Simulation summary

1. ordered Hg0.5Zn0.5Se (10-10) (P6_3mc), 7.3 Å film: PBE γ_surf 0.21 J/m^2
2. Al2GaP2As (11-20) (P3m1), 3.9 Å film: SCAN (remark: doubtful: it includes the strain energy of another functional's geometry) γ_surf 0.75 J/m^2